Calculated properties

Task: estimate the r²SCAN result for Heusler ScPd2Sn (Fm-3m).
Answer: ΔH<sub>f</sub> -0.89 eV per atom

Q: What does Boltzmann equation in the hybrid HSE06 give for O<sub>9</sub>SnV<sub>3</sub> (Cc) (temperature: 50)?
A: The average fractional linewidth Γ/ω at T = 50 K from the HSE06 phonon BTE is 0.65 % and the coherence fraction κ<sub>C</sub>/κ<sub>L</sub> at 50 K (HSE06, BTE) is 0.86 %.

Task: estimate the r²SCAN result for hexagonal dimanganese phosphide (remark: the magnetic order is undecided).
Answer: magnetic moment per atom 1.37 μB/atom

Task: estimate the r²SCAN result for GeSiTa (P3<sub>2</sub>12).
Answer: width of the hyperbolic energy window 0.00 eV, C* value in CIELAB colour space 4, CIE 1976 lightness (L*) 79, a* (+ red, − green) -4, b* component in CIE L*a*b* color space 0.0 and minimum plasma frequency over polarization directions 3.45 eV

Q: What does Meep, on r²SCAN give for Cu<sub>2</sub>Se<sub>2</sub>SnTe (Imm2)?
A: The wire-grid polarisation extinction ratio for 365 nm light is 19.5 dB and the WGP transmission T (λ = 365 nm) is 69 %.

Task: estimate the HSE06 result for AlCNSi (Pmn2<sub>1</sub>).
Answer: calculated band gap 4.02 eV

Task: estimate the r²SCAN result for Bi<sub>3</sub>O<sub>12</sub>Sr<sub>5</sub> (P-1).
Answer: shear modulus 54 GPa and Young's modulus 140 GPa

Task: estimate the strained cells' stresses (r²SCAN+rVV10) result for Rb<sub>3</sub>S<sub>2</sub>Se (P-62m).
Answer: longitudinal elastic constant c<sub>l</sub> (input to AMSET) 29 GPa